Crystal  Space group  Theory  Remark  Formation enthalpy [eV/atom]  experiment
Cr2Al2C3  No. 12  RPA@r²SCAN  -  0.11  -
PbWO4  No. 198  GGA-PBEsol  -  -1.90  PbWO4 (tetragonal, I41/a): formation enthalpy -1121 kJ/mol
CuEuSCl  No. 129  GGA-PBEsol  -  -1.39  -
HfPt2Al  Fm-3m  r²SCAN  -  -1.07  -
Zr3Ba4Se10  No. 139  r²SCAN+D3(BJ)  -  -1.96  -
Ni3RuV2  No. 123  HSE  -  0.05  -
FeWS2Se2  C2/m  rVV10  -  -0.35  -
AuAgO2  No. 63  r²SCAN  doubtful: it includes the strain energy of another functional's geometry  -0.09  -
Ca2FeO3Cl  P4/nmm  SCAN  doubtful: it includes the strain energy of another functional's geometry  -2.63  -
Ni5Pt3Mn2  No. 123  optPBE-vdW  doubtful: it includes the strain energy of another functional's geometry  -0.03  -
InGd3O  No. 221  r²SCAN  -  -1.53  -
MoNb2Ge2  No. 127  PET-OMAD-S (machine-learned potential)  -  -0.37  -